α-In2Se3-type monolayer of Al2Se3 in its polar form, the polar form is taken with its fourfold metal below and sixfold above, in an applied vertical field D/ε0, positive upward, atoms held fixed, steps are vacuum above minus below, without the applied field's own drop by r2SCAN+rVV10 (remark: not checked against measurements) → Δφ (D/ε_0 = -2 V/nm) -3513.4 mV, Δφ (D/ε_0 = -1 V/nm) -2730.9 mV, Δφ (D/ε_0 = -0.4 V/nm) -2261.4 mV, Δφ (D/ε_0 = 0 V/nm) -1948.2 mV, Δφ (D/ε_0 = 0.4 V/nm) -1635.0 mV, Δφ (D/ε_0 = 1 V/nm) -1164.8 mV